DFT-PBEsol gives B$_2$FeNi (P2$_1$/m) a minimum first-shell distance around Fe of 2.070 Å and a maximum first-shell bond length around iron of 2.132 Å.